At the r2SCAN meta-GGA level, Ru2B (ruthenium boride) (P63/mmc) shows a G-modulus of 160 GPa and an elastic modulus (E) of 412 GPa.
At the r2SCAN+rVV10 level, ZrSe2O6 (P21) shows a G-modulus of 25.2 GPa and an elastic modulus (E) of 59.9 GPa.
At the r2SCAN+U level, Ca2CuOsO6 (calcium copper osmium oxide) (P-1) shows a G-modulus of 47.9 GPa and an elastic modulus (E) of 128 GPa.
According to r2SCAN meta-GGA, HfGeS3 (Pnma) has a G-modulus of 13 GPa and an elastic modulus (E) of 32 GPa.